Simulation summary

With r2SCAN with HSE06's shift, we obtain for amorphous Ge22Te64Se14 (remark: a learned potential made the glass) an index of refraction (n) for 1550 nm light of 4.113.
With r2SCAN+rVV10, we obtain for a-C52H27Si21 (ρ = 2.401 g/cm³) (remark: a learned potential made the glass) a Young's modulus E of 182 GPa, an average coordination number of 3.71, a mean bond distance of 1.761 Å, an E_form of 0.254 eV/atom and a scalar pressure of 7.1 GPa.